DFT results

| Crystal | System | Functional | Remark | Mean bond length in cation layer 7 (counted from the polarization's positive face) [Å] | Mean bond length in cation layer 8 (counted from the polarization's positive face) [Å] |
|---|---|---|---|---|---|
| a free-standing (101) film of 8 cation layers cut from polar orthorhombic (Pca21) Hf0.5Zr0.5O2 | polar axis c, Hf and Zr in alternate planes, with 3 × (O replaced by 2 F) on each face per 37 Å² cell | r²SCAN+rVV10 | not checked against measurements | 2.115 | 2.059 |